DFT results

| Formula | Symmetry | Functional | Remark | Formation energy [eV/atom] |
|---|---|---|---|---|
| Hg-Li compound HgLi3 | I4/mmm | PBE | - | -0.3 |
| Li2TaAsO6 | R3 | r2SCAN | doubtful: it includes the strain energy of another functional's geometry | -2.3 |